First-principles data

Be2CdS4Zn (P3m1)
functional: GGA-PBEsol
bulk modulus: 78 GPa

Zr2AlB (R-3m)
functional: MACE-MPA-0 (machine-learned potential)
bulk modulus: 108 GPa

FeIr2Nb3Ti6 (Cmmm)
functional: PET-OMat-S (machine-learned potential)
bulk modulus: 157 GPa

Ba3BiNa3Sb2 (P-62m)
functional: GGA-PBEsol
bulk modulus: 28 GPa

AsGa2In2Sb3 (R3m)
functional: PET-OMAD-S (machine-learned potential)
bulk modulus: 45 GPa

HfMn4W (P-3m1)
functional: MACE-MPA-0 (machine-learned potential)
bulk modulus: 202 GPa

Hf2Se10SnV2 (P-3m1)
functional: LDA
bulk modulus: 41 GPa

Sr2MgTe3 (P-3m1)
functional: GGA-PBEsol
bulk modulus: 40 GPa